First-principles data

Task: estimate the optB88-vdW//r²SCAN+rVV10 result for diethylzinc adsorbed on a full inhibitor layer of (dimethylamino)trimethylsilane (bound by SiMe3(NMe2) + H* → SiC3H9* + C2H7N; 2.5 per nm²), less one molecule per cell, on a-HfO2 slab with 6.7 surface OH per nm² (simulation cell cross-section 1.19 nm²) (remark: not checked against measurements; one patch of a glass that a learned potential made).
Answer: E_ads of the molecule (negative = bound) -0.98 eV

Q: What does HSE06-D3(BJ)//r²SCAN+rVV10 give for bis(hexafluoroacetylacetonato)copper adsorbed on methylated amorphous SiO2 with 2.8 × 10¹⁴ Si-CH3/cm² and 1.4 × 10¹⁴ OH/cm² (SiOCH model) (simulation cell cross-section 2.90 nm²) (remark: not checked against measurements; one patch of a glass that a learned potential made; the slab may have a lower form)?
A: The E_ads of the molecule (negative = bound) is -1.15 eV.

Q: What does rev-vdW-DF2//r²SCAN+rVV10 give for MoO2Cl2 adsorbed on a full inhibitor layer of 1,3-diisopropylimidazol-2-ylidene (bound by IiPr → C9H15N2* + ½ H2; 1.7 per nm²) on bare TiN(100) (1.78 nm² cell) (remark: not checked against measurements; its electronic state is in doubt)?
A: The E_ads of the molecule (negative = bound) is -3.33 eV.

Q: What does optB88-vdW//r²SCAN+rVV10 give for tricarbonyl(1,3-cyclohexadiene)ruthenium adsorbed on a full inhibitor layer of acetylacetone (enol) (bound by Hacac → C5H7O2* + ½ H2; 2.7 per nm²) on clean Cu(111) surface (simulation cell cross-section 1.48 nm²) (remark: not checked against measurements; the inhibitors move aside, over an unknown barrier)?
A: The E_ads of the molecule (negative = bound) is -0.49 eV.

Q: What does rev-vdW-DF2//r²SCAN+rVV10 give for HfCl4 adsorbed on a full inhibitor layer of benzenethiol (bound by PhSH → C6H5S* + ½ H2; 1.9 per nm²) on clean Ru(0001) surface (simulation cell cross-section 1.57 nm²) (remark: not checked against measurements)?
A: The E_ads of the molecule (negative = bound) is -0.73 eV.